Calculated properties

## amorphous form of InGaZnO4, Zn atom (bonded to 4 O; 1.94 Å from the defect) at an O vacancy (charge +2; the missing O was bonded to 2 Ga and 1 Zn; nearest metals Ga at 1.6 Å, Zn at 1.9 Å, Zn at 2.5 Å, Ga at 2.8 Å and Zn at 3.1 Å)
LAK on r2SCAN geometries results
remark: such values missed their lab check; a learned potential made the glass; includes a lasting rearrangement of the glass
electric quadrupole interaction constant C_Q(⁶⁷Zn): -20.2 MHz